Calculated properties

Zn3O4 [Fd-3m], +2.4% biaxial strain in the (111) plane, other dimensions held
functional: RPBE
remark: doubtful
DOS within ~0.4 eV of E_F: 0.898 states/eV per atom

TlBi [P4/mmm]
functional: DFT-r2SCAN
DOS within ~0.4 eV of E_F: 0.467 states/eV per atom

ZnMnSeTe [R-3m], spins ferromagnetic
functional: WC
DOS within ~0.4 eV of E_F: 0.487 states/eV per atom
near-E_F spin polarization: -15.28 %
max. atomic spin moment m_s: 3.858 Bohr magnetons

Ta5Nb3C8 [R3m], +1.5% uniaxial strain along [0001]
functional: DFT-PBE
DOS within ~0.4 eV of E_F: 0.346 states/eV per atom
energy difference ΔE with respect to the unstrained lattice: 3.417 meV per atom
σ (uniaxial, tension positive): 6.528 GPa

MnFe2Pt4Ni5 [Pmm2]
functional: DFT (LDA)
DOS within ~0.4 eV of E_F: 1.018 states/eV per atom
near-E_F spin polarization: -23.04 %
max. atomic spin moment m_s: 3.107 Bohr magnetons

Sn5Ge7 [P3], +1.2% shear strain between [0001] and [11-20]
functional: DFT-PBE
DOS within ~0.4 eV of E_F: 0.122 states/eV per atom
energy difference ΔE with respect to the unstrained lattice: 0.327 meV per atom
shear stress σ_s: 0.305 GPa

WAl4 [Cm], +1% uniaxial strain along [001]
functional: rSCAN
remark: doubtful
DOS within ~0.4 eV of E_F: 0.258 states/eV per atom

PtSeTe [P-3m1], P-3m1 order with 25% unlike pairs
functional: DFT (LDA)
DOS within ~0.4 eV of E_F: 0.348 states/eV per atom

CrN [P63mc], on the lattice of MoN
functional: DFT-r2SCAN
remark: doubtful
DOS within ~0.4 eV of E_F: 0.675 states/eV per atom

SnPd4Te5Se5 [P3m1]
functional: rev-vdW-DF2
DOS within ~0.4 eV of E_F: 0.494 states/eV per atom

NbV3O8 [Cmmm], +4.5% shear strain between [001] and [100]
functional: SCAN
DOS within ~0.4 eV of E_F: 0.315 states/eV per atom
near-E_F spin polarization: 99.89 %
max. atomic spin moment m_s: 1.366 Bohr magnetons
energy difference ΔE with respect to the unstrained lattice: 4.484 meV per atom
shear stress σ_s: 4.057 GPa

Ti4Ta3VC8 [C2/m], +2.4% uniaxial strain along [001]
functional: DFT-PBE
remark: doubtful: the average over energy may be far from the value at the Fermi level itself, and can even change the other way
DOS within ~0.4 eV of E_F: 0.356 states/eV per atom

Si7C4Ge3 [Cm]
functional: PBE+D3
DOS within ~0.4 eV of E_F: 0.128 states/eV per atom

NbSiC2 [P3m1]
functional: DFT-PBEsol
DOS within ~0.4 eV of E_F: 0.415 states/eV per atom

TaMoSe4 [P-3m1], +1.5% biaxial strain in the (0001) plane
functional: PBE+D3(BJ)
remark: doubtful
DOS within ~0.4 eV of E_F: 0.351 states/eV per atom

SnPbSi4Ge6 [Pm], -4.5% biaxial strain in the (010) plane, other dimensions held
functional: DFT-PBE
DOS within ~0.4 eV of E_F: 0.057 states/eV per atom
energy difference ΔE with respect to the unstrained lattice: 52.62 meV per atom
average in-plane normal stress (+ tensile, − compressive): -8.192 GPa